First-principles data

crystal & space group & system & theory & computed minimum direct band gap [eV] & experimental value \\
\hline
CdF2 & - & freestanding sheet, uniaxially strained by +3.2% along a shortest lattice vector & r²SCAN & 4.526 & - \\
4H-SiC & P63mc, No. 186 & P63mc symmetry prior to optimization & GGA-PBE & 3.340 & SiC (3C, F-43m): smallest direct gap 6.0 eV (298 K) \\